Ru(0001)-(2×2) with 0.25 ML of O in hcp sites, surface Ru atom (bonded to H and 9 Ru; 1.3 Å below the adsorbate-free surface's top heavy atom) beside the adsorbed product of the step Ti(NMe2)4 → Ti(NMe2)3* + NMe2*, coverage 0.99 per nm² / r²SCAN ΔSCF on r²SCAN+rVV10 geometries (remark: its lab check passed, but had no case like this; the product may have lower forms) / Ru 3d5/2 core-level binding energy relative to EF (calibrated against one experimental peak) 279.63 eV / Ru 3d5/2 BE shift from the substrate signal -0.36 eV / initial-state component of the Ru 3d5/2 binding energy shift with respect to the substrate line -0.34 eV / relaxation contribution to the Ru 3d5/2 chemical shift with respect to the substrate peak -0.02 eV